Within HSE06 hybrid DFT, a (110) film of PdAl2 (about 15 Å thick, with Si for the outermost Al) is found to have a density of states within about 0.2 eV of the Fermi level of 0.380 states/eV per atom.
A neutral Ti-on-W antisite in Nb2WTiC4 (R3m) (32-atom cell) was studied in r2SCAN+SOC, where its density of states within about 0.4 eV of the Fermi level equals 0.310 states/eV per atom.
Within HSE06 hybrid DFT, a Cd_Mg center (next to 12 Mg) in Mg7Au (Fm-3m, No. 225) (1 of 56 replaced) (remark: doubtful) is found to have a density of states within about 0.4 eV of the Fermi level of 0.442 states/eV per atom.
the (11-20) MgCN2 surface (R-3m, No. 166) (6.5 Å thick film) was studied in BLYP, where its electron affinity equals 1.73 eV.
A Se_Te center in rocksalt InTe (1 of 16 replaced) was studied in PET-OMat-S (machine-learned potential), where its substitution energy equals -0.16 eV.
Within HLE17, CaAl2O4 (P21/m, No. 11) is found to have a calculated widest gap near the Fermi level of 6.259 eV and a calculated gap between filled and empty levels of 6.259 eV.
Within r2SCAN meta-GGA, Nb4B2SnSe (Amm2, No. 38) is found to have a lattice constant a of 12.87 Å, a lattice constant b of 3.368 Å, a lattice constant c of 5.847 Å, a density of 7.744 g/cm³, a mean distance to the nearest neighbour of 2.407 Å and a mean distance from Se to its 6 nearest neighbours of 2.687 Å.
the (100) Ra2MgF6 surface (I4/mmm, No. 139) (4.1 Å thick film) was studied in HSE06 hybrid DFT, where its electron affinity equals 1.44 eV.
Ta substituting for Sc in BaSc2S3 (P-3m1) (1 in 8) was studied in r2SCAN meta-GGA (remark: doubtful), where its substitution energy equals 3.53 eV.
A neutral Nb_Br center (site 1 of 3) in Cs5Nb2S4Br9 (Immm, No. 71) (simulation box of 40 atoms) was studied in DFT (PBEsol) (remark: doubtful), where its calculated widest gap near the Fermi level equals 1.025 eV.
Within MS0, a Bi_Se center in a sheet of ordered GaSe0.5S0.5 (1 of 8 replaced) (remark: doubtful: the moment doesn't fit the electron count, so bands are partly filled on this k-mesh) is found to have a net spin moment of the cell of 0.556 μB and a largest spin moment on one atom of 0.139 μB.
Within r2SCAN meta-GGA, a (0001) slab of Pd3Ni (~9 Å thick) is found to have a net magnetic moment of 0.49 μB per atom.
the (110) Y3Cu4Si2 surface (C2/m, No. 12) (7.6 Å thick film) was studied in MS1, where its density of states within about 0.2 eV of the Fermi level equals 0.604 states/eV per atom.
the (11-20) Au3In3BiSb2 surface (P3m1, No. 156) (4.6 Å thick film) was studied in r2SCAN meta-GGA (remark: doubtful), where its density of states within about 0.2 eV of the Fermi level equals 0.504 states/eV per atom.
Within r2SCAN meta-GGA, Co substituting for Ni in FeNiSe4 (C2/m) (1 in 6) is found to have a density of states within about 0.4 eV of the Fermi level of 0.514 states/eV per atom, a spin polarisation near the Fermi level of -13.30 %, a net spin moment of the cell of 13.05 μB and a largest spin moment on one atom of 2.453 μB.
The (11-20) surface of W4Mo3 (R3m) (8.9 Å film) was studied in r2SCAN meta-GGA, where its mean distance to the nearest neighbour equals 2.670 Å, its distance between the film's outermost nuclei equals 6.593 Å and its shortest distance between two atoms equals 2.658 Å.
Within r2SCAN meta-GGA, a Sr_Ba center in BaCaZn (P4/mmm, No. 123) (x_Sr = 25%) is found to have a density of states within about 0.4 eV of the Fermi level of 0.838 states/eV per atom.
Within r2SCAN meta-GGA, an Ag_Hg center (site 2 of 2) in Hg2Mo2O7 (P-1, No. 2) (1 of 8 replaced) is found to have a net spin moment of the cell of 1 μB and a largest spin moment on one atom of 0.175 μB.
Within EV93, a (11-20) slab of LiCrSe2 (~7 Å thick ({110} of the parent cubic lattice), outermost Li replaced by Na) is found to have a net magnetic moment of 0.75 μB per atom.
Within PET-OMat-S (machine-learned potential), a neutral H_i center in Ag2SnSb (P21/m, No. 11) (32 atoms per supercell, pure elements as reference) is found to have a formation energy of 0.65 eV.
Within r2SCAN+SOC, a Ge_Al center (8-fold site) in Ir5ZnAl4 (P4/mmm, No. 123) (1 of 16 replaced) is found to have a density of states within about 0.4 eV of the Fermi level of 0.192 states/eV per atom.
Within r2SCAN meta-GGA, a neutral V_Mg center in Mg2Y3Ag (P4/mmm, No. 123) (simulation box of 24 atoms) (remark: doubtful: the result may have an error that comes from the set-up or the analysis) is found to have a mean outward shift of the defect site's first shell of neighbours of -0.029 Å.
Within HSE06 hybrid DFT, BaPt2Cu2Au (Cccm, No. 66) is found to have a longitudinal speed of sound in a polycrystal of 3.569 km/s, a transverse speed of sound in a polycrystal of 1.799 km/s and an elastic Debye temperature of 224.7 K.
A Mg_Ti center (site 1 of 3) in Ti4CoCu3 (P4mm, No. 99) (1 of 16 replaced) was studied in r2SCAN+rVV10, where its substitution energy equals 0.70 eV.
Within HSE06 hybrid DFT, the (110) Zr3InC surface (C2/m, No. 12) (8.4 Å thick film) (remark: doubtful: it includes the strain energy of another functional's geometry) is found to have a surface energy of 1.84 J/m².
A Nb_In center in rocksalt InSe (1 of 16 replaced) was studied in r2SCAN+SOC (remark: doubtful), where its substitution energy equals -0.01 eV.
An Al_Sb center (6-fold site) in Sb4Te3 (R-3m, No. 166) (1 of 16 replaced) was studied in HSE06 hybrid DFT (remark: doubtful: it includes the strain energy of another functional's geometry), where its substitution energy equals -0.73 eV.
the (100) HgSe surface (Pmn21, No. 31) (7.9 Å thick film) was studied in DFT (PBEsol) (remark: doubtful: the cells may differ in a second way, such as a distortion that only some of them made, so their differences needn't come from the stated change), where its surface energy equals 0.02 J/m².
Within HSEsol, Ba4PtPd2 (I-42d, No. 122) is found to have a density of states within about 0.4 eV of the Fermi level of 0.464 states/eV per atom.
Within DFT-LDA, a neutral Se_Te center (site 2 of 2) in ordered SnSe0.25Te0.75 (Cmmm, No. 65) (32 atoms per supercell, pure elements as reference) is found to have a formation energy of -0.32 eV.
A neutral V_Ga center (next to 1 Ga and 3 Se) in ordered GaTe0.5Se0.5 (P-6m2, No. 187) (simulation box of 32 atoms) was studied in DFT-LDA (remark: doubtful: the moment doesn't fit the electron count, so bands are partly filled on this k-mesh), where its net spin moment of the cell equals 0.514 μB and its largest spin moment on one atom equals 0.051 μB.
Within r2SCAN meta-GGA, a Ge_Si center in ScZr4TiSi4 (P4/m, No. 83) (1 of 16 replaced) is found to have a substitution energy of 0.09 eV.